Q: What does r2SCAN give for Pb4Cu4TeSSe4 in P-1, triclinic?
A: The longest distance from Te to its first shell of neighbours is 2.686 Å.